Computed values

Q: What does r2SCAN molecular dynamics give for one impact of a neutral 25 eV Xe atom on two-dimensional MoS2 monolayer (incident along the normal, on a line that passes 1.44 Å from S at the top and 1.89 Å from S at the top, slab at 0 K, depths below the host's highest atom, negative above it) (remark: one trajectory, not a mean)?
A: The lattice kinetic energy of the slab at time 1.3 fs is 0.00 eV, the lattice kinetic energy of the slab at time 11.6 fs is 0.00 eV, the lattice kinetic energy of the slab at time 22.3 fs is 0.01 eV, the lattice kinetic energy of the slab at time 33.4 fs is 0.23 eV, the lattice kinetic energy of the slab at time 45.7 fs is 1.63 eV and the lattice kinetic energy of the slab at time 48.5 fs is 2.08 eV.

Q: What does r2SCAN molecular dynamics give for one impact of a neutral 14.3 eV Xe atom on clean Pt(111) (incident at 45° from the normal, on a line that passes 1.69 Å from Pt at the top and 0.41 Å from Pt at the top, slab at 0 K, depths below the host's highest atom, negative above it) (remark: one trajectory, not a mean)?
A: The lattice kinetic energy of the slab at time 1.3 fs is 0.00 eV, the lattice kinetic energy of the slab at time 16.5 fs is 0.00 eV, the lattice kinetic energy of the slab at time 30.6 fs is 0.00 eV, the lattice kinetic energy of the slab at time 44.8 fs is 0.00 eV, the lattice kinetic energy of the slab at time 59 fs is 0.01 eV and the lattice kinetic energy of the slab at time 74.2 fs is 0.41 eV.

Task: estimate the r2SCAN molecular dynamics result for one impact of a neutral 25 eV H atom on bare monoclinic HfO2(-111) (incident along the normal, on a line that passes 0.80 Å from O 1.2 Å below the top and 1.59 Å from Hf 1.2 Å below the top, slab at 0 K, depths below the host's highest atom, negative above it) (remark: one trajectory, not a mean).
Answer: lattice kinetic energy of the slab at time 31.6 fs 0.31 eV and lattice kinetic energy of the slab at time 71.7 fs 0.66 eV

Q: What does r2SCAN molecular dynamics give for one impact of a neutral 25 eV Ar atom on amorphous SiO2 slab bearing 1.4 free OH groups per square nanometer (incident along the normal, aimed at a point 0.1 Å from the highest Si atom, on a line that passes 1.28 Å from O at the top and 1.96 Å from H 0.1 Å above the top, slab at 0 K, depths below the host's highest atom, negative above it) (remark: one trajectory, not a mean; a learned potential made the glass)?
A: The lattice kinetic energy of the slab at time 1.2 fs is 0.00 eV, the lattice kinetic energy of the slab at time 7.1 fs is 0.00 eV, the lattice kinetic energy of the slab at time 13.1 fs is 0.05 eV, the lattice kinetic energy of the slab at time 19.4 fs is 1.23 eV, the lattice kinetic energy of the slab at time 28.3 fs is 7.78 eV and the lattice kinetic energy of the slab at time 49.3 fs is 11.06 eV.

Q: What does r2SCAN molecular dynamics give for one impact of a neutral 50 eV Ar atom on clean W(110) (incident along the normal, on a line that passes 0.87 Å from W at the top and 0.84 Å from W 2.1 Å below the top, slab at 0 K, depths below the host's highest atom, negative above it) (remark: one trajectory, not a mean)?
A: The lattice kinetic energy of the slab at time 24 fs is 6.17 eV, the lattice kinetic energy of the slab at time 30.2 fs is 13.27 eV, the lattice kinetic energy of the slab at time 44.3 fs is 17.13 eV, the lattice kinetic energy of the slab at time 56.2 fs is 13.34 eV, the lattice kinetic energy of the slab at time 62 fs is 12.88 eV and the lattice kinetic energy of the slab at time 73.5 fs is 11.36 eV.

Q: What does r2SCAN molecular dynamics give for one impact of a neutral 15 eV Ar atom on clean Cu(111) (incident along the normal, aimed at a point 0.1 Å from the highest Cu atom, on a line that passes 0.10 Å from Cu at the top and 1.36 Å from Cu 2.1 Å below the top, slab at 0 K, depths below the host's highest atom, negative above it) (remark: one trajectory, not a mean)?
A: The lattice kinetic energy of the slab at time 1.3 fs is 0.00 eV, the lattice kinetic energy of the slab at time 8.9 fs is 0.00 eV, the lattice kinetic energy of the slab at time 16.6 fs is 0.00 eV, the lattice kinetic energy of the slab at time 24.4 fs is 0.01 eV, the lattice kinetic energy of the slab at time 35.1 fs is 3.70 eV and the lattice kinetic energy of the slab at time 60.2 fs is 5.89 eV.

Task: estimate the r2SCAN molecular dynamics result for one impact of a neutral 35 eV Ar atom on F-terminated Si(100)-(2×1) (one F per dimer atom) (incident along the normal, aimed at a point 0.1 Å from the highest Si atom, on a line that passes 0.59 Å from F 1.5 Å above the top and 0.10 Å from Si at the top, slab at 0 K, depths below the host's highest atom, negative above it) (remark: one trajectory, not a mean).
Answer: lattice kinetic energy of the slab at time 1 fs 0.00 eV, lattice kinetic energy of the slab at time 6 fs 0.00 eV, lattice kinetic energy of the slab at time 11 fs 0.05 eV, lattice kinetic energy of the slab at time 16.4 fs 2.48 eV, lattice kinetic energy of the slab at time 19 fs 7.24 eV and lattice kinetic energy of the slab at time 23.9 fs 19.08 eV

Q: What does r2SCAN molecular dynamics give for one impact of a neutral 25 eV Ar atom on pristine (100)-oriented Si0.5Ge0.5 surface with p(2×2)-ordered asymmetric dimers (incident along the normal, aimed at a point 0.1 Å from the middle of the widest gap between the top atoms, on a line that passes 0.51 Å from Ge 2.9 Å below the top and 1.52 Å from Ge 4.3 Å below the top, slab at 0 K, depths below the host's highest atom, negative above it) (remark: one trajectory, not a mean)?
A: The lattice kinetic energy of the slab at time 39.6 fs is 4.36 eV, the lattice kinetic energy of the slab at time 43.7 fs is 8.19 eV, the lattice kinetic energy of the slab at time 66.9 fs is 9.79 eV, the lattice kinetic energy of the slab at time 107.3 fs is 7.75 eV, the lattice kinetic energy of the slab at time 142.5 fs is 3.75 eV and the lattice kinetic energy of the slab at time 165.4 fs is 3.89 eV.

Task: estimate the r2SCAN molecular dynamics result for one impact of a neutral 42 eV Ar atom on (0001) surface of graphite (incident along the normal, on a line that passes 0.70 Å from C at the top and 0.72 Å from C at the top, slab at 0 K, depths below the host's highest atom, negative above it) (remark: one trajectory, not a mean).
Answer: lattice kinetic energy of the slab at time 63.3 fs 12.44 eV, lattice kinetic energy of the slab at time 84.9 fs 17.92 eV, lattice kinetic energy of the slab at time 97.4 fs 14.69 eV, lattice kinetic energy of the slab at time 108.5 fs 12.55 eV, lattice kinetic energy of the slab at time 119.3 fs 17.25 eV and lattice kinetic energy of the slab at time 130.5 fs 14.05 eV

Q: What does r2SCAN molecular dynamics give for one impact of a neutral 25 eV Ar atom on rearranged form of amorphous Si3N4 with NH2 and NH (incident along the normal, on a line that passes 1.12 Å from N 4.2 Å below the top and 0.41 Å from Si 5.2 Å below the top, slab at 0 K, depths below the host's highest atom, negative above it) (remark: the total energy wasn't well conserved; one trajectory, not a mean; a learned potential made the glass)?
A: The lattice kinetic energy of the slab at time 1.2 fs is 0.00 eV, the lattice kinetic energy of the slab at time 7.1 fs is 0.00 eV, the lattice kinetic energy of the slab at time 13 fs is 0.01 eV, the lattice kinetic energy of the slab at time 19 fs is 0.05 eV, the lattice kinetic energy of the slab at time 25 fs is 0.09 eV and the lattice kinetic energy of the slab at time 31.1 fs is 0.14 eV.

Task: estimate the r2SCAN molecular dynamics result for one impact of a neutral 15 eV Ar atom on bare Ru(0001) (incident along the normal, aimed at a point 0.1 Å from the middle of the widest gap between the top atoms, on a line that passes 1.46 Å from Ru at the top and 1.58 Å from Ru at the top, slab at 0 K, depths below the host's highest atom, negative above it) (remark: one trajectory, not a mean).
Answer: lattice kinetic energy of the slab at time 56.7 fs 6.57 eV, lattice kinetic energy of the slab at time 76 fs 3.24 eV, lattice kinetic energy of the slab at time 91.2 fs 3.00 eV, lattice kinetic energy of the slab at time 105.4 fs 3.66 eV, lattice kinetic energy of the slab at time 119.4 fs 3.11 eV and lattice kinetic energy of the slab at time 133.4 fs 3.20 eV